Calculated properties

tungsten disilicide (WSi₂) (space group I4/mmm, No. 139), Ni impurity, chemical potentials bounded by the elemental phases or spontaneous vacancy formation, competing compounds not considered by r2SCAN (remark: not checked against measurements; may not be converged with the cell's size; this route is in doubt) => activation energy for interstitial diffusion at equilibrium under W-rich conditions, referenced to the most stable site 5.00 eV, activation energy for interstitial diffusion at equilibrium under Si-rich conditions, referenced to the most stable site 4.71 eV
oxygen vacancy with incorporated fluorine near the interface between amorphous HfO₂ and the amorphous InGa₃Zn₂O₈ beneath it, depth in a-HfO₂ = 2.0 Å, relative to interface 1 by HSE06 (remark: one site in one model; not checked against measurements) => binding energy with respect to atomic F (positive = exothermic binding), q = +1 → +1 6.42 eV
Al_Zn + H near the interface of amorphous Al₂O₃ on amorphous InGaZn₄O₇, depth in a-InGaZn₄O₇ = 0.1 Å, relative to interface 1 by r2SCAN (remark: one site in one model; one charge is only metastable; the glass itself may hold the carrier; the passivant doesn't stay bonded at the defect; its depth differs with its charge; the same calculation in HSE06 missed its lab check) => (+2/0) charge transition level above the VBM of amorphous InGaZn₄O₇ 2.31 eV
a-InGaZnO (In:Ga:Zn = 4:2:3), In atom (bonded to 5 O; to 6 O without the defect; 2.30 Å from the defect) at an O vacancy (charge +2; the missing O was bonded to 4 In; nearest metals In at 2.3 Å, In at 2.3 Å, In at 2.6 Å, In at 2.6 Å and In at 3.3 Å) by r2SCAN (remark: not checked against measurements; a learned potential made the glass; without the cell's charged background, about 0.2 eV higher per unit of positive charge; with the core hole its sign may differ) => initial-state In 1s binding energy relative to the average for indium in the defect-free film -0.29 eV, initial-state chemical shift of the In 1s XPS binding energy from the same atom's defect-free value 0.46 eV
C at the Σ75 (3 -4 0)/(2 -11 10) 52.2° asymmetric GB in CsCl-type RuAl, lowest arrangement found, 3.0 solute atoms per nm² by PBEsol + Landauer transport (remark: the same calculation in r2SCAN missed its lab check on pure metals' clean boundaries; the solute changed the boundary's structure) => ΔRA relative to the clean boundary 0.57 fΩ m², resistance-area product 1.85 fΩ m², average reflection probability R for electrons incident from the (3 -4 0) grain 71.5 %, average reflection probability R for electrons incident from the (2 -11 10) grain 71.6 %, Landauer–Büttiker conductance per unit area 0.3878 ×10¹⁵ S/m²
uncovered (110) face of tungsten, O atom (in CO; bonded to C) of reacted CoCp(CO)2 (split into C6H5CoO (on W) and CO (on W)), at a coverage of 0.88/nm² by r2SCAN ΔSCF on r2SCAN+rVV10 geometries (remark: its lab check passed, but had no case like this; other products may be lower) => BE(O 1s) relative to the Fermi edge with single-line experimental calibration 531.12 eV
non-crystalline HfO₂ with 6.7 surface OH groups per square nanometer, reaction O-H* + HfCp(NMe2)3 → O-Hf(C5H5)(NMe2)2* + HNMe2 (HfCp(NMe2)3 = (cyclopentadienyl)tris(dimethylamido)hafnium) at a full inhibitor layer of butylphosphonic acid (bound by BuPO3H2 + OH* → PC4H10O3* + H2O; 3.3 per nm²), less one molecule per cell,, 1.19 nm² supercell, gas pressure 10 Pa by transition-state theory on rev-vdW-DF2//r2SCAN+rVV10 (remark: not checked against measurements; from a constrained structure, not a true saddle; one patch of a glass that a learned potential made; with estimated vibrations) => Arrhenius activation energy of the surface reaction starting from the adsorbed state at 250 °C 0.27 eV, decadic logarithm of the rate coefficient in s⁻¹ for reaction out of the adsorbed state at 250 °C 5.5, log10 of the backward rate constant (s⁻¹) at 250 °C 12.3, log10 of the reactive uptake coefficient at 250 °C -4.5
ordered Hf₀.₅Zr₀.₅O₂ (space group Pc, No. 7), Sb at the Hf position, atomically ordered alloy, global-minimum geometry for each charge state q by r2SCAN (remark: not checked against measurements) => ε(+/-) − E_v 2.50 eV, pressure coefficient of the energy separation from the VBM up to the (+1/-1) level 27 meV/GPa, shift per unit pressure of the (+1/-1) trap depth measured from the conduction band edge, E_C − E_T -14 meV/GPa
Si-doped polar orthorhombic ZrO₂ (Pca2₁) with Si on 6.25% of cation sites, (001) growth plane, -3% biaxial strain, disorder represented by a single quasi-random Zr₃₀Si₂O₆₄ supercell by r2SCAN+rVV10 => cell volume divided by the number of cation sites 32.55 Å3, mean polar off-site displacement of the anion sublattice from fluorite 0.284 Å, average in-plane stress (positive = tensile, negative = compressive) -10.8 GPa
gas-phase reaction SiI4 → SiI3 + I by r2SCAN-D4//PBE0-D3(BJ) => bond dissociation enthalpy, ΔH_298 251.2 kJ/mol
diamond cubic silicon (space group Fd-3m, No. 227), Zn on a lattice site neighboring the F interstitial, charge +1, spin 1, about Cs symmetry, nucleus: F with 1 Si at 1.64 Å and 1 Zn at 2.09 Å, part of the defect, 3.1 Å from the atom with the most spin by DD-PBE0 on HSE06 geometries (remark: the ground state is unsure; not fully relaxed; sensitive to the k-mesh) => isotropic ¹⁹F hyperfine coupling constant -5.21 MHz, anisotropic hf coupling A_aniso of ¹⁹F (A∥ = A_iso + 2A_aniso) -2.59 MHz, spin density integrated over the atom's Voronoi cell 0.024 electrons
gas-phase ion-pair formation e⁻ + GeMe2(NMe2) → GeMe2⁺ + NMe2⁻ + e⁻ by B2GP-PLYP-D3(BJ)//ωB97X-D3(BJ) (remark: not checked against measurements) => reaction threshold energy from thermochemistry at 0 K 9.44 eV
methylated a-SiO₂ slab modeling SiOCH, bearing 2.8 Si-CH₃ groups and 1.4 OH groups per nm², reaction EtSH → SEt* + H* (by S-H scission, opening one of the surface's Si-O bonds; EtSH = ethanethiol), A = 1.45 nm² per cell by HSE06-D3(BJ)//r2SCAN+rVV10 (remark: r2SCAN+rVV10 missed its lab check on barriers; one patch of a glass that a learned potential made; the slab may have a lower form) => activation barrier relative to the adsorbed state 1.51 eV, apparent barrier (transition state vs. separated reactants) 0.80 eV
TaAl3 (space group I4/mmm), slip by [1-10] on (112), between atomic planes 2.29 Å apart by RPBE on r2SCAN geometries (remark: not checked against measurements) => unstable SFE with out-of-plane relaxation only 1001 mJ/m²
gaseous Ga2(C7H13N2)2(Me)4 in the saturated vapor over solid Ga2(C7H13N2)2(Me)4 (C7H13N2 has SMILES CC(C)[N-]C1=NCCC1), molecular crystal, space group P21/c, Z = 2 in the primitive cell, hypothetical structure based on the Al analogue by PBE0-D4//rev-vdW-DF2 (remark: the same calculation in rev-vdW-DF2 missed its lab check on differences between like compounds; melting and decomposition are ignored; this method overstates metal-organics' vapor pressures, on average over tenfold) => amount fraction at the temperature at which the equilibrium vapour pressure is 1 Torr 0.0089
gaseous HfMe, name: methylhafnium by B2GP-PLYP-D3(BJ)//ωB97X-D3(BJ) (remark: not checked against measurements) => IE_v 6.41 eV, IP_ad 6.37 eV, electron affinity at the fixed neutral geometry 0.00 eV
isolated neutral Sr–Nb atom pair, lowest electronic state found, relative to the separated-atom limit by scalar-relativistic CCSD(T) (remark: not checked against measurements) => interaction potential at an internuclear distance of 1.5 Å 25.43 eV, interaction potential at an internuclear distance of 1.6 Å 16.64 eV, interaction potential at an internuclear distance of 1.8 Å 6.928 eV, interaction potential at an internuclear distance of 2 Å 2.796 eV
the reaction SiBrCH3* → CH3* + SiBr* on Si-terminated C49-TiSi2(021) (axes a < c < b) by RPBE//rev-vdW-DF2 => energy barrier for the surface reaction from the adsorbed initial state 1.38 eV
Al₂O₃ on (001) silicon, mean line of the regular O atoms inside the amorphous Al2O3 in a stack by r2SCAN ΔSCF on HSE06 geometries (remark: one small model of the interface) => O 1s core-level binding energy referenced to the Si VBM, calibrated against one measured line 531.54 eV
CrB-type strontium monosilicide, after r2SCAN structural relaxation, unit cell with c < a < b by PBEsol => G/A (ballistic) across (111) 0.237 ×10¹⁵ S/m²
an adlayer of CH3CH(CH3)O on N/Ti-terminated TiN(100), 1.07 nm² cell by r2SCAN+rVV10//rev-vdW-DF2 (remark: not checked against measurements) => mean energy of formation per adspecies at a surface density of 0.9 nm⁻², relative to CH₄(g), H₂O(g) and H₂(g) 0.87 eV, mean energy of formation per adspecies at a surface density of 3.7 nm⁻², relative to CH₄(g), H₂O(g) and H₂(g) 0.72 eV, mean energy of formation per adspecies at a surface density of 4.7 nm⁻², relative to CH₄(g), H₂O(g) and H₂(g) 0.80 eV, mean energy of formation per adspecies at a surface density of 5.6 nm⁻², relative to CH₄(g), H₂O(g) and H₂(g) 0.94 eV, mean energy of formation per adspecies at a surface density of 6.5 nm⁻², relative to CH₄(g), H₂O(g) and H₂(g) 1.28 eV
underdense amorphous InGaZnO₄ of density 4.75 g/cm³, Ga atom (neighbours O at 1.84, 1.85, 1.85 and 1.91 Å; nearest metal Ga at 3.06 Å; 4.77 Å from the defect) at an O vacancy (charge +1; the missing O was bonded to 1 In and 1 Ga; nearest metals Ga at 1.9 Å, In at 1.9 Å, In at 3.2 Å, Zn at 3.5 Å and Zn at 3.9 Å) by HSE06 on r2SCAN geometries (remark: not checked against measurements; a learned potential made the glass; this method's Ga and In couplings were 30 to 70% too small in two measured radicals; the isotropic part lacks core polarization; this form is never the stable one in HSE06) => A_iso(⁶⁹Ga) 16.7 MHz, principal value of A(⁶⁹Ga) with the smallest magnitude 14.3 MHz, ⁶⁹Ga hyperfine principal value (intermediate in magnitude) 14.5 MHz, ⁶⁹Ga HFC tensor principal value of greatest magnitude 21.2 MHz
Sr₃Hg₂ (space group P4/mbm, No. 127), cell and coordinates from the r²SCAN meta-GGA by HSE06 (remark: a lower, magnetic state may exist) => G/A (ballistic) across (001) 0.358 ×10¹⁵ S/m², G/A (ballistic) across (100) 0.274 ×10¹⁵ S/m², G/A (ballistic) across (110) 0.296 ×10¹⁵ S/m², G/A (ballistic) across (101) 0.367 ×10¹⁵ S/m², G/A (ballistic) across (111) 0.372 ×10¹⁵ S/m²
cyclo[C(CH₂CH₃)CH₂CH₂CH₂CH₂]* → cyclo[C(CH₂CH₃)CH₂CH₂CH₂CH]* + H* on Rh(111) by harmonic transition-state theory on RPBE//rev-vdW-DF2 => log10 of the forward rate constant in s⁻¹ at 200 °C 10.5, log10 of the forward rate constant in s⁻¹ at 300 °C 10.8, log10 of the forward rate constant in s⁻¹ at 400 °C 11.1, lg(k_rev/s⁻¹) at 300 °C, site-normalised, unit coverages 8.0